Simulation summary

magnesium scandium manganese silicide Mg₆Sc₁₁MnSi₁₂ (space group Amm2, no. 38); LDA; density of states within about 0.4 eV of the Fermi level 0.436 states/eV per atom; spin polarisation near the Fermi level 6.88 %; largest spin moment on one atom 3.879 μB
D019 Co₃Mo, gold at the molybdenum position (Au_Mo), 1 in 6; r²SCAN; density of states within about 0.4 eV of the Fermi level 0.867 states/eV per atom; spin polarisation near the Fermi level -24.28 %; net spin moment of the cell 16.43 μB; largest spin moment on one atom 1.347 μB
Zr-Pd-Sn compound Zr₆PdSn₂ (space group P31m, no. 157), bismuth at the tin position (Bi_Sn), 1 in 6; r²SCAN; density of states within about 0.4 eV of the Fermi level 0.883 states/eV per atom
Zr4CO (space group Pnc2), neutral Zr vacancy (next to 2 C and 1 O), 24-atom cell; r²SCAN+SOC; density of states within about 0.4 eV of the Fermi level 0.667 states/eV per atom